Simulation summary

We ran LDA on HgMgZnS2Se (Pm) and found that its volume per atom is 22.9 Å³ per atom. When Sc₂ZrIn intermetallic (No. 123) (+2% biaxial strain in the (001) plane) is calculated with r2SCAN+D3(BJ)-ATM, the calculated E_gap is 0.00 eV. We ran rVV10 on LaFClI (No. 160) and found that its volume per atom is 27.7 Å³ per atom. We ran optB88-vdW on SrSbAs (No. 156) (on the lattice of BaSbAs) (remark: doubtful) and found that its average Fermi velocity is 5.695 10⁵ m/s. When Hf2ZrS4Te2 (P3m1) (at 4 GPa) is calculated with optB88-vdW, the volume per atom is 22.9 Å³ per atom. When SrZrO3 (R3c) is calculated with PBEsol (remark: without LO-TO splitting), the top zone-centre optical mode is 792 1/cm. We ran r²SCAN on Zn5S2SeTe2 (R3m) and found that its frequency of the lowest Γ-point optical mode (negative values denote imaginary frequencies) is 34.88 1/cm. When SrHg2Sn2 (I4/mmm) is calculated with PBEsol+D3(BJ), the calculated E_gap is 0.00 eV. When ZnS (zinc sulfide) (No. 156) (+0.8% biaxial strain in the (0001) plane) is calculated with PBEsol, the E_strain is 1.203 meV per atom and the avg. in-plane stress (+ = tension) is 1.242 GPa. When Y2Tl2Te3S (Cm) is calculated with PBEsol, the CBM effective mass is 0.73 m_0. When TiCoBi intermetallic (No. 216) is calculated with LDA, the elastic stiffness c44 is 48.91 GPa, the polycrystalline Poisson's ratio ν (Hill average) is 0.318, the longitudinal sound speed in the polycrystalline material is 4.747 km s⁻¹, the aggregate shear-wave velocity VS is 2.452 km s⁻¹ and the elastic Debye temperature θD is 317.3 K. We ran PBEsol on ordered Hf₀.₅Zr₀.₅SnO₄ (No. 5) and found that its volume per atom is 11.3 Å³ per atom.